clean W(110) surface, reaction HfCp(NMe2)3 → C11H22HfN3* + H* (by C-H scission; HfCp(NMe2)3 = (cyclopentadienyl)tris(dimethylamido)hafnium) at a full inhibitor layer of ethanethiol (bound by EtSH → C2H5S* + ½ H2; 6.1 per nm²), less one molecule per cell,, cell footprint 1.48 nm², gas pressure set to 10 Pa / transition-state theory on r2SCAN+rVV10 (remark: not checked against measurements; a product has no bond to the surface, and might desorb; with estimated vibrations) / log10(k_rev/s⁻¹) at 250 °C: 9.1
pristine TiN(100), reaction MoO2Cl2 → MoO2Cl* + Cl* at a full inhibitor layer of pyridine (bound by pyridine → C5H4N* + ½ H2; 4.5 per nm²), less one molecule per cell,, cell footprint 1.78 nm², gas pressure set to 10 Pa / transition-state theory on r2SCAN+rVV10 (remark: not checked against measurements; from a constrained structure, not a true saddle; with estimated vibrations) / log10(k_rev/s⁻¹) at 400 °C: 9.8
clean Ru(0001) surface, reaction HfCp(NMe2)3 → C11H22HfN3* + H* (by C-H scission; HfCp(NMe2)3 = (cyclopentadienyl)tris(dimethylamido)hafnium) at a full inhibitor layer of HCOOH (bound by HCOOH → CHO2* + ½ H2; 7.6 per nm²), cell footprint 1.57 nm², gas pressure set to 10 Pa / transition-state theory on optB88-vdW//r2SCAN+rVV10 (remark: not checked against measurements; a product has no bond to the surface, and might desorb; an unconfirmed saddle; the inhibitors move aside, over an unknown barrier; with estimated vibrations) / log10(k_rev/s⁻¹) at 250 °C: 12.7